Calculated properties

formula	system	method	remark	complex binding energy (positive if bound) for Ca(Al)⁰ + V(Al)⁺ -> (Ca(Al)-V(Al))⁺ [eV]
corundum (Al₂O₃)	(V(Al) + Ca(Al)) complex	HSE06	Ca_Al–v_Al(+1) can rearrange into a lower defect; a lower state of Ca_Al–v_Al(+1) may be missing; Ca_Al–v_Al can rearrange into a lower defect; the host may rearrange around v_Al(+1); v_Al can rearrange into a lower defect	1.78